DFT results

monoclinic Ta₂O₂F₃ [C2/c, monoclinic], neutral fluorine monovacancy (site 1 of 2), relative to the pure elements, supercell of 28 atoms by SevenNet-l3i5 (machine-learned potential) -> formation energy 5.6 eV
W2PtCuAl8 [P4/mmm], neutral Pt-on-Al antisite, 24-atom cell, from the pure elements by PW91 (remark: doubtful: it includes the strain energy of another functional's geometry) -> formation energy 1.0 eV
hexagonal MoSSe [P-6m2, hexagonal], neutral interstitial lithium, relative to the pure elements, supercell of 36 atoms by LDA (remark: doubtful: it includes the strain energy of another functional's geometry) -> formation energy -1.2 eV
BiSbN2F2 [C2/c], neutral Bi-on-Sb antisite, 24-atom cell, from the pure elements by PET-OMat-S+D3(BJ) (machine-learned potential) -> formation energy 1.8 eV